{"compound": "a-SiC:H (42 at.% H, Si40C44H60)", "system": "reaction Si-Si + H2S → Si-SH + H-Si of one molecule with one Si-Si bond, at one 2.31 Å bond picked as typical, with the attacked Si bonded to 1 H, 2 C and 1 Si, and the leaving Si to 2 C and 2 Si at angles of 103°, 113° and 114° to the bond, with the molecule beside it, before it reacts", "method": "r2SCAN+rVV10", "remark": "the glass is a bond-switching model", "Si(attacked)–Si(leaving) distance [Å]": 2.31, "d(Si–S) between the attacked atom and the S from the molecule [Å]": 3.65, "distance between the attacking molecule's sulfur and the transferring hydrogen [Å]": 1.34, "distance between the leaving Si and the transferred H [Å]": 3.92}
{"compound": "amorphous SiOₓ with x = 1.75 (modelled as Si40O70)", "system": "reaction Si-Si + HBr → Si-Br + H-Si of one molecule with one Si-Si bond, at one 2.37 Å bond picked for a low transition state, with the attacked Si bonded to 3 O and 1 Si, and the leaving Si to 3 O and 1 Si at angles of 107°, 110° and 112° to the bond, with the molecule beside it, before it reacts", "method": "r2SCAN+rVV10", "remark": "the glass is a bond-switching model", "Si(attacked)–Si(leaving) distance [Å]": 2.37, "d(Si–Br) between the attacked atom and the Br from the molecule [Å]": 3.57, "distance between the attacking molecule's bromine and the transferring hydrogen [Å]": 1.45, "distance between the leaving Si and the transferred H [Å]": 5.12}